First-principles data

When the (123) surface plane of Rb<sub>2</sub>Zn<sub>3</sub>Se<sub>4</sub> [Ibam, No. 72] is calculated with DFT-r2SCAN, the surface energy γ is 0.29 J/m². When the (131) surface plane of Mg<sub>3</sub>HfTi<sub>2</sub>N<sub>6</sub> [C2/m, No. 12] (slab: large) is calculated with the study of adsorption in HSE06 (starting from r²SCAN's structures), the adsorption energy E<sub>ads</sub> of CO calculated with the HSE06 hybrid functional is -0.99 eV. When ZnNiSi<sub>2</sub>O<sub>6</sub> [C2/c, No. 15] is calculated with r²SCAN+U, the shear modulus is 63 GPa and the tensile modulus is 158 GPa. We ran DFT-HSE06 on CuNi<sub>3</sub>O<sub>7</sub> [Cm, No. 8] and found that its site magnetic moment (max.) is 1.11 μB, its volume magnetization μ<sub>0M</sub> is 0.00 T and its energy advantage of parallel spin alignment over the best alternative arrangement is -21 meV per magnetic atom. We ran DFT-HSE06 on K2AgNbS4 [Fddd] and found that its computed band gap is 2.51 eV. We ran DFT-r2SCAN on Sc<sub>5</sub>MgCu<sub>4</sub> [P4/m, No. 83] and found that its mean formation energy of a set of vacancies is 1.19 eV. We ran DFT-r2SCAN on Hg<sub>6</sub>SiAs<sub>2</sub>S<sub>2</sub>F<sub>6</sub> [P3m1, No. 156] and found that its r2SCAN-calculated ε<sub>inf</sub> is 4.84. When the (110) surface plane of Heusler Pd<sub>2</sub>HfSn [Fm-3m, No. 225] is calculated with DFT-PBEsol, the surface energy γ is 1.46 J/m². When TiV<sub>5</sub>C<sub>3</sub> [C2/m, No. 12] is calculated with r²SCAN+rVV10, the elongation of the equilibrium crystal habit is 1.02, the flatness of the Wulff polyhedron is 1.05, the mean specific surface energy of the Wulff polyhedron is 3.24 J/m², the energy of formation for a particle 5 nanometres in size is -0.274 eV/atom and the Wulff shape sphericity Ψ is 0.96. We ran DFT-r2SCAN on the (10-14) surface plane of Al<sub>12</sub>O<sub>17</sub> [P6<sub>3</sub>mc, No. 186] (remark: may be polar) and found that its surface energy γ is 1.62 J/m². When Li<sub>2</sub>AgI<sub>3</sub> [Cmc2<sub>1</sub>, No. 36] is calculated with DFT-HSE06, the computed minimum direct band gap is 3.69 eV. When Cs<sub>2</sub>RbMg<sub>3</sub>F<sub>9</sub> [R-3m, No. 166] is calculated with r²SCAN+rVV10, the mean atomic volume is 15.3 Å³ per atom.